Calculated properties

formula & space group & functional & surface energy [J/m2] \\
\hline
monoclinic HgCu$_{2}$GeTe$_{3}$S (100) surface & Cm & r2SCAN+rVV10 & 0.5 \\